First-principles data

OH- and H-passivated Si(100)-(2×1) with one of each on every dimer and the OH groups lined up on a single side of the row, reaction O-H* + RuCp2 → O-Ru(C5H5)* + CpH (RuCp2 = bis(cyclopentadienyl)ruthenium), 1.18 nm² cell by ωB97M-V//r2SCAN+rVV10 (remark: not checked against measurements) → reaction energy (from the separated reactants to the adsorbed products) 0.74 eV, reaction energy (from the separated reactants to the separated products) 2.32 eV, reaction energy (from the separated reactants to the separated products, with the surface annealed) 1.97 eV, desorption energy of the gaseous product 1.58 eV
amorphous HfO2 with 6.7 OH per nm², inhibitor layer of (dimethylamino)dimethyl(octyl)silane (bound by SiMe2(nOct)(NMe2) + H* → SiC10H23* + C2H7N), 1.19 nm² cell, 0.8 molecules per nm² by r2SCAN+rVV10 (remark: one patch of a glass that a learned potential made; sensitive to the site; this layer may not form) → mean length of the Si-O bonds to the surface 1.63 Å, mean Bader charge of a molecule's largest adsorbed fragment 0.81 e, change in the cell's dipole moment from the uninhibited surface (positive if its positive end points outward) -0.05 e Å
bare Ru(0001) slab, reaction C4H11OSi* + H2 → SiMe3(OMe) + H* at a full inhibitor layer of methoxytrimethylsilane (bound by SiMe3(OMe) → SiC4H11O* + ½ H2; 2.5 per nm²), 1.57 nm² cell, gas at 10 Pa by transition-state theory on rev-vdW-DF2//r2SCAN+rVV10 (remark: r2SCAN+rVV10 missed its lab check on layers' densities and losses; some of the layer's molecules broke further as it was packed) → Arrhenius activation energy of desorption of the gaseous product (250 °C) 0.56 eV, log10 of the rate constant of desorption of the gaseous product in s⁻¹ (250 °C) 12.6
(2×1)-O/W(110) with 1/2 ML of O at 3-fold sites, bis(ethylcyclopentadienyl)ruthenium adsorbed on a full inhibitor layer of aniline (bound by aniline → C6H6N* + ½ H2; 3.5 per nm²), less one molecule per cell,, 1.70 nm² cell by r2SCAN+rVV10 (remark: not checked against measurements) → molecular adsorption energy (negative if bound) -1.20 eV
bare Mo(110) slab, reaction MoF6 → MoF4* + F* + F* at a full inhibitor layer of butanal (bound by butanal → C4H7O* + ½ H2; 5.9 per nm²), less one molecule per cell,, 1.54 nm² cell, gas at 10 Pa by transition-state theory on rev-vdW-DF2//r2SCAN+rVV10 (remark: not checked against measurements; from a constrained structure, not a true saddle; the adsorbed precursor is ionized, so this holds only at about one per cell; the inhibitors move aside, over an unknown barrier; the rate leaves out the wait in a deeper state, so may be far too fast; the top may be a constrained point on the way into the layer; with estimated vibrations) → Arrhenius activation energy of the reaction from the adsorbed state (400 °C) 0.70 eV, log10 of the rate constant of the reaction from the adsorbed state in s⁻¹ (400 °C) 6.9
bare Cu(111) slab, HfI4 adsorbed on a full inhibitor layer of butylphosphonic acid (bound by BuPO3H2 → PC4H10O3* + ½ H2; 5.4 per nm²), 1.48 nm² cell by optB88-vdW//r2SCAN+rVV10 (remark: not checked against measurements) → molecular adsorption energy (negative if bound) -0.51 eV
bare c-TaN(100) (distorted), reaction Ru(EtCp)(dmpd) → C14H19Ru* + H* (by C-H scission, on the surface's metal atoms; Ru(EtCp)(dmpd) = (2,4-dimethylpentadienyl)(ethylcyclopentadienyl)ruthenium), 1.54 nm² cell, gas at 10 Pa by transition-state theory on optB88-vdW//r2SCAN+rVV10 (remark: r2SCAN+rVV10 missed its lab check on sticking probabilities; a higher saddle may lie on the way; a structure isn't fully relaxed; its electronic state is in doubt; other bonds change too; the ideal slab's distortion is peculiar to this cell) → log10 of the reverse rate constant in s⁻¹ (250 °C) 4.2, log10 of the reaction probability per collision (250 °C) 0.0
clean TiN (100) facet, H2O adsorbed on a full inhibitor layer of butanal (bound by butanal → C4H7O* + ½ H2; 5.6 per nm²), 1.78 nm² cell by RPBE//r2SCAN+rVV10 (remark: r2SCAN+rVV10 missed its lab check on layers' densities and losses; includes a rearrangement of the surface) → molecular adsorption energy (negative if bound) -0.59 eV
hydroxylated rutile SnO2(110), with 4.7 terminal OH and 4.7 bridging OH per nm², reaction O-H* + HfCp(NMe2)3 → O-Hf(NMe2)3* + CpH (with further changes of bonds; HfCp(NMe2)3 = (cyclopentadienyl)tris(dimethylamido)hafnium), 1.29 nm² cell by HSE06-D3(BJ)//r2SCAN+rVV10 (remark: not checked against measurements; sensitive to the slab's thickness; the gaseous product is hardly bound there) → reaction energy (from the separated reactants to the adsorbed products) 0.02 eV
bare TiC(100), reaction MoOCl4 → MoCl4* + O*, 1.21 nm² cell by r2SCAN+rVV10 → Mo-O distance at the transition state (a bond that the reaction breaks) 2.02 Å, lower bound on the transition state's imaginary frequency 579 cm-1
Ge(100)-(2×1), with one H on each dimer atom, HfCl4 adsorbed, 1.28 nm² cell by r2SCAN+rVV10 → shortest distance from the molecule's Hf to the surface's H 2.32 Å
amorphous SiO2 with 4.1 OH per nm², reaction O-H* + HfCl4 → O-HfCl3* + HCl at a full inhibitor layer of (tert-butyl)(dimethylamino)dimethylsilane (bound by SiMe2(tBu)(NMe2) + H* → SiC6H15* + C2H7N; 2.1 per nm²), 1.45 nm² cell, gas at 10 Pa by transition-state theory on HSE06-D3(BJ)//r2SCAN+rVV10 (remark: not checked against measurements; one patch of a glass that a learned potential made; the slab has a lower form; with estimated vibrations) → Arrhenius activation energy of the reaction from the adsorbed state (250 °C) 0.84 eV, log10 of the rate constant of the reaction from the adsorbed state in s⁻¹ (250 °C) 5.0, log10 of the reverse rate constant in s⁻¹ (250 °C) 11.2, log10 of the reaction probability per collision (250 °C) -4.6
amorphous MoO3 with 4.1 OH per nm² (a model of molybdenum's native oxide), carrying the product of Ru(cymene)(chd) → Ru(cymene)* + chd, reaction Ru(cymene)* + H2 → Ru(H2)* + cymene, 1.46 nm² cell by r2SCAN+rVV10 (remark: not checked against measurements; a lower path may exist; from a constrained structure, not a true saddle; one patch of a glass that a learned potential made; the precursor's own reaction is doubtful) → transition-state energy (relative to the separated reactants) 0.90 eV
wurtzite CoO(0001) with 5.7 bridging OH per nm² (a model of native cobalt oxide), MoCl5 adsorbed on a full inhibitor layer of butylphosphonic acid (bound by BuPO3H2 → PC4H10O3* + H*; 2.8 per nm²), less one molecule per cell,, 1.40 nm² cell by transition-state theory on r2SCAN+rVV10 (remark: not checked against measurements; its electronic state is in doubt; with estimated vibrations) → Arrhenius activation energy of molecular desorption (400 °C) 2.37 eV, log10 of the prefactor of molecular desorption in s⁻¹ (400 °C) 17.7, log10 of the rate constant of molecular desorption in s⁻¹ (250 °C) -5.2, log10 of the rate constant of molecular desorption in s⁻¹ (400 °C) -0.1, log10 of the rate constant of molecular desorption in s⁻¹ (550 °C) 3.2
AlN(0001) (3 NH2 + 1 NH3 on every four surface Al atoms) with the surface product of N-H* + MoOCl4 → N-MoOCl3* + HCl, reaction MoOCl3* + H2 → MoHOCl2* + HCl, 1.00 nm² cell, gas at 10 Pa by transition-state theory on optB88-vdW//r2SCAN+rVV10 (remark: not checked against measurements; the polar slab has an unscreened field; the precursor's own reaction is doubtful) → log10 of the rate constant of the reaction from the adsorbed state in s⁻¹ (250 °C) 1.7, log10 of the reverse rate constant in s⁻¹ (250 °C) 9.2, Arrhenius activation energy of desorption of the gaseous product (250 °C) 0.42 eV, log10 of the rate constant of desorption of the gaseous product in s⁻¹ (250 °C) 11.1, log10 of the reaction probability per collision (250 °C) -10.6
hydroxylated m-ZrO2(-111) with 4.5 bridging OH/nm², HfCl4 adsorbed on a full inhibitor layer of acetic acid (bound by AcOH + OH* → C2H3O2* + H2O; 4.5 per nm²), less one molecule per cell,, 1.33 nm² cell by r2SCAN+rVV10 → shortest distance from the molecule's Hf to an inhibitor's O 2.32 Å, shortest distance from the molecule's Cl to the surface's Zr 2.68 Å, shortest distance from the molecule's Hf to the surface's O 2.06 Å, height of the precursor's Hf above the undisturbed layer's top heavy atom -1.1 Å, net Bader charge of the adsorbed molecule -0.13 e
amorphous TiO2 with 4.1 OH/nm², tetrakis(dimethylamido)titanium adsorbed on a full inhibitor layer of acetylacetone (enol) (bound by Hacac + OH* → C5H7O2* + H2O; 2.0 per nm²), less one molecule per cell,, 1.46 nm² cell by optB88-vdW//r2SCAN+rVV10 (remark: not checked against measurements; one patch of a glass that a learned potential made) → molecular adsorption energy (negative if bound) -1.16 eV
amorphous Al2O3 with 7.2 OH/nm², reaction GeCl4 → GeCl3* + Cl* (with one of the surface's OH pulled off it and onto the Ge, so that the unit has no bond to the surface), 1.11 nm² cell by HSE06-D3(BJ)//r2SCAN+rVV10 (remark: r2SCAN+rVV10 missed its lab check on barriers; a lower path may exist; one patch of a glass that a learned potential made; the saddle may be that of another motion; the slab has a lower form) → transition-state energy (relative to the separated reactants) -0.11 eV